Calculated properties

initially bare amorphous Al2O3, after adsorbing 9.9 HBr per nm², reaction HBr(g) → HBr(surface, split or whole), 1.11 nm² cell
functional: RPBE//r²SCAN+rVV10
remark: not checked against measurements; a rebuilt layer, which a real surface needn't reach; one patch of a glass that a learned potential made
average reaction energy from zero to this coverage: -0.64 eV
average ΔE of reaction over the coverage range from 7.2 per nm² to the present coverage: -0.10 eV

silver at the Σ5 (210)[001] symmetric tilt grain boundary in bcc tungsten, 1 solute atom per 0.90 nm²
functional: r²SCAN
remark: only its sign was checked against measurements
Rice-Wang embrittlement energy per solute atom, signed negative for embrittlers and positive for cohesion enhancers, solute at its lowest-energy site on either fracture surface: -2.00 eV
Δ(2γ_int), solute at its most stable site on either fracture surface: -0.36 J/m2

clean TiO2-terminated (001) surface of tetragonal SrTiO3, etch step Br2(g) → Br (on 1 O) + Br (on 1 Ti) (Br2 breaking its Br-Br bond), lateral cell area of 1.21 nm²
functional: r²SCAN+rVV10
remark: not checked against measurements; a lower path may exist
forward activation barrier starting from the adsorbed reactant: 0.28 eV
ΔETS (relative to the separated reactants): -0.51 eV
reverse barrier: 0.33 eV

hydroxylated w-ZnO(0001) with a bridging OH coverage of 5.6 nm⁻², C atom (in C4H12InN2; bonded to 3 H and N; C-N 1.46 Å; one of 2 alike) of the adsorbed product of the step O-H* + In(NMe2)3 → O-In(NMe2)2* + HNMe2, adsorbed at an areal density of 0.92/nm²
functional: PBEsol ΔSCF on r²SCAN+rVV10 geometries
remark: not checked against measurements; the slab has an unscreened polarization field; the product may have lower forms
core-level C 1s binding-energy shift (relative to C bonded to 3 H and N in gaseous In(NMe2)3): -2.15 eV

Ni(PF3) on Ni-terminated δ-Ni2Si(100) (b < a < c setting) with 15.3 Si nm⁻² preadsorbed, simulation cell of 1.05 nm² in the surface plane
functional: optB88-vdW//rev-vdW-DF2
remark: the same calculation in rev-vdW-DF2 missed its lab check on clean surfaces
formation energy relative to Ni(s), HF(g), PH3(g) and H2(g): -3.13 eV
ΔΔE_ads vs. clean surface (positive = weaker binding): 0.01 eV

clean (001)-oriented monoclinic HfO2 surface, C atom (bonded to 3 H and C, and to Hf of the surface; one of 2 alike) of intact adsorbed ZnEt2, adsorbed at an areal density of 0.95/nm²
functional: PBEsol ΔSCF on r²SCAN+rVV10 geometries
remark: its lab check passed, but had no case like this; the surface is metastable, as it has a lower form
C 1s core-level binding energy (CLBE, from the surface's pre-adsorption vacuum level, aligned to one measured peak): 290.57 eV

Si2N2O [Cmc2_1], sinoite, axes with c < b < a, shearing (001) in [110], with the rest of the stress tensor relaxed
functional: RPBE
τ_true at shear strain γ = 1.4%: 1.00 GPa
τ_true at shear strain γ = 3.5%: 2.48 GPa
τ_true at shear strain γ = 7%: 4.95 GPa
τ_true at shear strain γ = 10.5%: 7.38 GPa
τ_true at shear strain γ = 14%: 9.74 GPa
τ_true at shear strain γ = 17.5%: 12.0 GPa

ordered Mg0.125Zn0.875Se [F-43m], Cu at an interstitial site (Cu_i), ordered phase of the alloy
functional: r²SCAN with HSE06 band edges
remark: a lower state may be missing
max. stable charge state q: 1 e
lowest value of q among the stable charge states: 0.00 e

Si [Fd-3m], chlorine interstitial at the 90° Shockley partial, Burgers vector 1/6⟨112⟩, line along ⟨110⟩, glide plane (111), core structure: glide set, with the single-period reconstruction, one defect per 15.4 Å of line
functional: r²SCAN
remark: this method missed its lab check; the clean core has a lower form, which was corrected for
defect–dislocation interaction energy, attraction counted as positive, Fermi energy 0.08 eV above the valence band edge: 1.55 eV
defect–dislocation interaction energy, attraction counted as positive, Fermi energy 0.59 eV above the valence band edge: 1.65 eV

thermal ALD of CoSi2 on Si-terminated CoSi2(111) from Co(CH2CHCH2)(CO)3, then Si2Cl6, then H2, doses: 10 Pa for 2 s then 100 Pa for 10 s then 100 Pa for 10 s, with 5 s purges
functional: a mean-field microkinetic model on optB88-vdW//rev-vdW-DF2 (worse than guessing on published processes)
remark: this model missed its lab check; growth from the precursor alone may be false; the model has no sink for the precursor's carbon, so any that stays limits growth; unlimited, CVD-like growth from an endless supply of gas, off the film's composition, with solid C favoured
net Co growth per cycle at 300 °C: 0.77 atoms/nm²
net Co growth per cycle at 400 °C: 14 atoms/nm²

In-Zn-O in the amorphous phase (In:Zn at. ratio 5:1), In atom (bonded to 6 O; 3.86 Å from the defect) at interstitial H (charge -1; as a hydroxyl; nearest metals Zn at 2.5 Å, Zn at 2.6 Å, In at 2.7 Å, In at 2.7 Å and In at 2.8 Å)
functional: HSE06 on r²SCAN geometries
remark: such values missed their lab check, which had only other elements; a learned potential made the glass; it may ionize in a larger cell; metals trap two of the electrons, and in HSE06 such forms are almost never as stable as charge +1
C_Q(¹¹⁵In): 144 MHz

adsorbed Ti monomer on compressively strained Ru(0001) (3%, biaxial)
functional: r²SCAN+rVV10
adatom–Ru bond length (shortest) at the most stable site: 2.36 Å
vertical distance above the outermost atom of the clean surface, at the minimum-energy site: 1.82 Å
Bader charge at the preferred adsorption site: 1.14 e
Hirshfeld spin moment (absolute value) of the adsorbed atom at its global-minimum adsorption site: 0.00 μB
hcp-site energy referenced to the fcc site: -0.349 eV

S on Si's site near the interface of pseudomorphic Si0.75Ge0.25 on Si(001), 2.1 Å into the Si0.75Ge0.25 from interface 1, at a site bonded to 4 Si, Fermi level at the VBM of Si0.75Ge0.25, against orthorhombic S8 and Si
functional: HSE06
remark: one site in one model; not checked against measurements
formation energy (q = +2): 0.80 eV
formation energy (q = +1): 1.05 eV
formation energy (q = 0): 1.74 eV

H-covered Ge(111) with one adatom bound to each topmost Ge, etch step (*Ge)Ge(OH)3 + H2O(g) → *GeH + Ge(OH)4(g) (H2O breaking the last Ge-Ge back bond; once the site has reacted with 2 H2O), periodic slab with a lateral area of 1.25 nm²
functional: rev-vdW-DF2//r²SCAN+rVV10
remark: r2SCAN+rVV10 missed its lab check on barriers
E(TS) − E(adsorbed reactants): 1.53 eV
ΔETS vs. isolated reactants: 1.07 eV

one H2S molecule on freestanding h-BN monolayer with a 13-atom hole formed by removing the three rings about one B, its 9 dangling-bond rim atoms each capped by one H
functional: RPBE-D3(0) on r²SCAN+rVV10 geometries
remark: r2SCAN+rVV10 missed its lab check on the few such cases measured
adsorption energy E_ads in the physisorbed state (negative when bound): -0.340 eV

uncovered (110) face of molybdenum, band of the umbrella of CH3 bonded to C (mixed with the antisymmetric deformation of CH3 bonded to C; the higher in wavenumber of 2 such; one mode per cell) at the reacting site before the step Et* → CH2=CH2* + H* (earlier: Et is adsorbed alone), lateral cell size 1.1 nm²
functional: r²SCAN+rVV10
remark: not checked against measurements
out-of-plane IR intensity per cell: 3.7 km/mol

zincblende ZnS(110) surface with one H2S adsorbed per surface Zn atom and 1/3 of the molecules dissociated to SH + H, band of the S-H stretch of weakly hydrogen-bonded SH2 bonded to Zn (the 2nd highest in wavenumber of 4 such; one mode per cell), lateral cell size 1.2 nm²
functional: PBEsol
remark: not checked against measurements; rough, from few k-points
per-cell infrared absorption intensity summed over x and y in the surface plane: 540 km/mol

hexagonal GaN, In–H complex (In_Ga–H_i), total magnetization (μB): 1 for q = 0, 0 for q = -1, metastable minimum for q = 0
functional: r²SCAN
remark: one charge is never the lowest (negative U); the pair isn't bound at some charges; such energies were too low in their lab check
Eem^vert (e⁻ capture, initial q = 0): 0.15 eV
vertical photoionization energy for electron emission from charge state -1: 1.62 eV
Eem^vert (h⁺ capture, initial q = -1): 0.74 eV
E_abs for hole photoemission to the valence band from q = 0 (vertical): 2.22 eV

amorphous phase of In-Ga-Zn-O with 2:3:1 cation stoichiometry, O atom (bonded to 2 In, 1 Ga and 1 Zn; 3.36 Å from the defect) at an O vacancy (charge 0; the missing O was bonded to 1 In and 2 Ga; nearest metals Ga at 1.6 Å, In at 1.7 Å, Ga at 2.2 Å, Zn at 2.9 Å and In at 3.1 Å)
functional: r²SCAN
remark: not checked against measurements; a learned potential made the glass; with the core hole its sign may differ
initial-state contribution to the O 1s binding energy shift from the average over O atoms in the defect-free film: 0.39 eV
initial-state chemical shift of the O 1s XPS binding energy from the same atom's defect-free value: -0.04 eV

O vacancy with 2 N in place of 2 O beside it near the interface of amorphous HfO2 on amorphous In2O3, 0.0 Å deep in a-HfO2, measured from interface 1
functional: r²SCAN
remark: one site in one model; involves a charge at which two N have bonded as N2 or its anion; the defect moves or rebonds away from this site; includes a wider rearrangement of the stack; an unsure charge correction; its depth differs with its charge; the same calculation in HSE06 missed its lab check
E(+6/+5) − EV, with EV of amorphous In2O3: 0.82 eV

In-Ga-O in the amorphous phase (In:Ga at. ratio 1:2), O atom (bonded to 1 In and 2 Ga; 3.50 Å from the defect) at an O vacancy holding one H (charge -1; as H on metal; the missing O was bonded to 2 In and 1 Ga; nearest metals In at 1.6 Å, Ga at 1.8 Å, In at 2.5 Å, Ga at 3.1 Å and Ga at 3.3 Å)
functional: r²SCAN
remark: such values missed their lab check; a learned potential made the glass; metals trap two of the electrons, and in HSE06 such forms are almost never as stable as charge +1
¹⁷O NMR quadrupolar coupling parameter C_Q: 4.70 MHz
ηQ: 0.57

cubic Y2O3, Si–O complex (Si_Y–O_i), most stable configuration of each charge state
functional: HSE06
remark: not checked against measurements
(+1/-1) charge transition level above the VBM at -1.5% hydrostatic volume change: 1.859 eV
(+1/-1) charge transition level above the VBM at +1.5% hydrostatic volume change: 1.760 eV
thermodynamic transition level +1/-1 above the valence band edge for -2% biaxial strain on (001), in the most stable defect orientation: 1.851 eV
thermodynamic transition level +1/-1 above the valence band edge for +2% biaxial strain on (001), in the most stable defect orientation: 1.684 eV
(+1/-1) charge transition level above the VBM at -1% strain under uniaxial stress along [110], most favorable defect orientation: 1.795 eV
(+1/-1) charge transition level above the VBM at +1% strain under uniaxial stress along [110], most favorable defect orientation: 1.766 eV

non-crystalline SiOₓ of composition x = 1.75 (Si40O70 cell), reaction Si-Si + HCl → Si-Cl + H-Si of one molecule with one Si-Si bond, one bond of length 2.3 Å picked for a low product, attacked Si linked to 3 O and 1 Si, leaving Si linked to 3 O and 1 Si making 110°, 110° and 111° with the bond
functional: r²SCAN+rVV10
remark: the glass is a bond-switching model
ZPE correction to the energy of the reactant complex (relative to the isolated molecule and pristine glass): 0.04 eV
ΔZPE of reaction (vs. free molecule + bare glass): 0.13 eV

gaseous GeHCl2, name: dichlorogermyl radical
functional: binary-encounter-Bethe (BEB) theory on G0W0 levels//ωB97X-D3(BJ)
remark: not checked against measurements
total electron-impact ionization cross section at 70 eV: 10.8 Å²
total electron-impact ionization cross section at 100 eV: 10.1 Å²
total electron-impact ionization cross section at 200 eV: 7.60 Å²
total electron-impact ionization cross section at 500 eV: 4.27 Å²
total electron-impact ionization cross section at 1000 eV: 2.54 Å²